First-principles data

We ran optB86b-vdW on V<sub>3</sub>CuN (space group Pm-3m) and found that its lowest zone-centre optic mode frequency (negative when imaginary) is 172.3 cm-1. We ran r²SCAN on HfPd<sub>6</sub>Zn (space group P4/mmm) and found that its lowest zone-centre optic mode frequency (negative when imaginary) is 98.14 cm-1.